Calculated properties

We ran hybrid DFT (HSE06) on ordered BaS0.5Te0.5 [R3m] and found that its formation energy from the elements is -1.87 eV atom⁻¹. When CaPdRuGe2 [I-4m2] is calculated with optB86b-vdW, the formation energy from the elements is -0.62 eV atom⁻¹. When Cd3Mg3S5Te [P3m1] is calculated with BEEF-vdW, the formation energy from the elements is -1.03 eV atom⁻¹. We ran DFT (r2SCAN) on Zr2AuGa [Pmmm] and found that its formation energy from the elements is -0.56 eV atom⁻¹. When Sc4Rh4Te3S [P-43m] is calculated with rev-vdW-DF2 (remark: doubtful: it includes the strain energy of another functional's geometry), the formation energy from the elements is -0.97 eV atom⁻¹. When Sn3SiGe4 [Amm2] is calculated with DFT (PBEsol), the formation energy from the elements is 0.09 eV atom⁻¹. When ordered Mg0.25Cd0.75O [P-43m] is calculated with SCAN (remark: doubtful: it includes the strain energy of another functional's geometry), the formation energy from the elements is -1.61 eV atom⁻¹. We ran DFT (PBEsol) on Hf2VC2 [R-3m] and found that its formation energy from the elements is -0.62 eV atom⁻¹. When ordered In0.8Al0.2As [I-4m2] is calculated with DFT (LDA) (remark: doubtful: it includes the strain energy of another functional's geometry), the formation energy from the elements is -0.26 eV atom⁻¹. When MgAl2SeS2Te [P1] is calculated with SevenNet-0 (machine-learned potential), the formation energy from the elements is -1.00 eV atom⁻¹. When SrThF6 [Fm-3m] is calculated with optB86b-vdW (remark: doubtful: it includes the strain energy of another functional's geometry), the formation energy from the elements is -4.09 eV atom⁻¹. When BaSrRhGe [R3m] is calculated with r²SCAN+SOC, the formation energy from the elements is -0.57 eV atom⁻¹.